We ran HSE06+SOC on Zn0.3125Mg0.6875S0.875Se0.125/Zn0.1875Mg0.8125S0.5625Se0.4375 on MgS(001) and found that its conduction band step from Zn0.3125Mg0.6875S0.875Se0.125 to Zn0.1875Mg0.8125S0.5625Se0.4375 is 0.021 eV, its valence band step from Zn0.1875Mg0.8125S0.5625Se0.4375 to Zn0.3125Mg0.6875S0.875Se0.125 is -0.150 eV, its calculated energy gap of Zn0.3125Mg0.6875S0.875Se0.125 is 3.744 eV and its calculated energy gap of Zn0.1875Mg0.8125S0.5625Se0.4375 is 3.614 eV.
When TiAl-terminated antiperovskite-structured Ti3AlN(001) with a TiAl(101) overlayer is calculated with r2SCAN+rVV10, the reversible work per unit area to separate the interface into two free surfaces is 3.10 J m-2, the work of adhesion (limited to the metal's work of cohesion) is 3.10 J m-2, the equilibrium contact angle is 59 deg and the equilibrium interfacial distance d0 is 2.33 Å.
When a RhTe contact on Si(100) is calculated with DFT (r2SCAN), the interface energy E_int is -0.25 J m-2.
We ran r2SCAN+rVV10 on the orthorhombic CaAg(001)/orthorhombic AlInN2(100) [wurtzite (11-20)] interface and found that its shortest interatomic distance across the interface is 2.19 Å and its interface dipole is -1.20 eV.
When a stack of two Sb4Te3Se3 monolayers is calculated with r2SCAN+rVV10, the normal interface stiffness (Knn) is 36.5 GPa/nm, the interlayer shear stiffness is 15.8 GPa/nm and the spacing between the closest atomic planes of the two layers is 2.951 Å.
When the cubic AlP(110)/cubic Ge(110) interface, lattice match 3 is calculated with r2SCAN+rVV10, the reversible work per unit area to separate the interface into two free surfaces is 1.70 J m-2, the shortest interatomic distance across the interface is 2.39 Å and the interface dipole is 0.06 eV.
We ran DFT (r2SCAN) on Au3Ta on a-HfSiO4 (remark: a learned potential made the glass; this method failed a lab check: effective work function on HfO₂) and found that its effective work function is 4.557 eV.
When the cubic Yb(100)/tetragonal Ba3SiO5(001) interface is calculated with r2SCAN+rVV10, the shortest interatomic distance across the interface is 2.17 Å and the interface dipole is 3.03 eV.
We ran r2SCAN+rVV10 with HSE06 band edges on the tetragonal Ba2OTe(001)/orthorhombic Sc2S3(001) heterointerface and found that its valence band step from Sc2S3 to Ba2OTe is 0.51 eV and its conduction band step from Sc2S3 to Ba2OTe is 1.00 eV.
We ran hybrid DFT (HSE06) on W-for-Mo substitution at the MoSi2/Si interface, MoSi2(110) ∥ Si(001) (1.12×10¹⁴ per cm²) (remark: an idealized interface; the same calculation in r2SCAN failed its lab check) and found that its E(Mo site, 2nd MoSi2 atomic layer) − E(main interface site) is -0.01 eV and its E(Mo site, bulk MoSi2) − E(main interface site) is 0.04 eV.
We ran r2SCAN+rVV10 on the rhombohedral YOF(01-12)/hexagonal Ti(0001) interface (remark: this method missed its lab check) and found that its zero-frequency relative permittivity of the film's bulk crystal in the out-of-plane direction is 12.1 and its electronic contribution to the film material's bulk dielectric constant along the normal is 3.31.
When the CaF2-type NiSi2(111)/hexagonal InGaO3(0001) interface is calculated with r2SCAN+rVV10, the shortest interatomic distance across the interface is 1.67 Å and the interface dipole is 0.31 eV.